Calculated properties

formula	space group	system	functional	remark	ionization energy [eV]	observed
monoclinic Li1 O4 Si1 Y1	P21/c	(12-1) surface plane, terminated by Li over O, O, 2 O, 2 O, O, O and LiY2Si2, from the bulk band edges	DFT-r2SCAN	-	6.82	-
rhombohedral Se2 Sm1 Tl1	R-3m	(10-14) surface plane, terminated by Se over TlSm, from the bulk band edges	r²SCAN+rVV10	4f levels left out	4.23	-
rhombohedral As4 Cd1 Ga4 Se1	R3m	(11-20) surface plane, terminated by As4 Cd1 Ga4 Se1 over As4 Cd1 Ga4 Se1, from the bulk band edges	DFT-HSE06	-	5.37	-
cubic Ca3 I3 P1	I4132	(310) surface plane, terminated by a half layer of Ca2P2I2 over Ca, from the bulk band edges	DFT-HSE06	-	5.32	-
tetragonal P4 Si1 Sn1 Zn2	I-4	(110) surface plane, terminated by ZnSnP2 over P, from the bulk band edges	DFT-r2SCAN	-	5.42	-
xenotime YPO4	-	(110) surface plane, terminated by 2 O over YP, from the bulk band edges	DFT-r2SCAN	-	8.13	-
triclinic Cu3 La8 O16	P1	(01-1) surface plane, terminated by O over La and O, from the bulk band edges	DFT-r2SCAN	-	3.97	-
orthorhombic LaInO3	Pnma	(100) surface plane, terminated by 2 O over LaO, from the bulk band edges	DFT-r2SCAN	-	6.10	-
monoclinic Ca2 Mg1 O6 W1	P21/c	(001) surface plane, terminated by 2 O over MgW, from the bulk band edges	DFT-HSE06	-	7.65	-
Ba5Bi3O	I4/mcm	(001) surface, ending in 1.5 Ba (out of 2 Ba) over BiO, from the bulk band edges	r²SCAN+rVV10	-	2.62	-
rhombohedral B1 Cl20 Cs3 Zr7	R-3c	(01-12) surface plane, terminated by 2 Cl over Zr, from the bulk band edges	DFT-HSE06	-	5.13	-
monoclinic Mg2 N3 Ta1	C2/m	(111) surface plane, terminated by MgTaN2 over N, from the bulk band edges	DFT-HSE06	-	4.66	-
2H-ZnSe	-	(11-20) surface plane, terminated by ZnSe over ZnSe, from the bulk band edges	DFT-r2SCAN	-	5.89	ZnSe (F-43m): ionisation energy = 6.7 eV (approximate value)
monoclinic Ag1 Al1 S1 Te1	Cc	(11-1) surface plane, terminated by S over Al, from the bulk band edges	DFT-HSE06	-	6.08	-
tetragonal Ba1 Bi2 Mg2	I4/mmm	(103) surface plane, terminated by Mg over Bi, from the bulk band edges	r²SCAN+rVV10	-	3.55	-
orthorhombic Cd1 Na1 O4 V1	Cmcm	(110) surface plane, terminated by a half layer of Cd over O, from the bulk band edges	DFT-r2SCAN	-	6.47	-